First-principles data

We ran AM05 on the SnSi₂Ge₃ (010) surface (No. 44) (H-terminated 6.1 Å slab) (remark: doubtful: it includes the strain energy of another functional's geometry) and found that its surface energy referenced to the bulk and molecular H₂ is 0.169 J/m2.

We ran GGA-PBE on a slab cut parallel to the (112̄0) plane of NiTe (with a thickness of about 8 Å) and found that its work function φ is 4.6 eV.

When the Mo₃KTe₃ (0001) surface (No. 176) (11.4 Å thick layer) is calculated with GGA-PBEsol, the specific surface energy is 0.8 J/m2.

We ran HSE on As substituting for C in a sheet of C (1 in 32) (remark: doubtful) and found that its conduction band minimum below the vacuum level is 3.9 eV.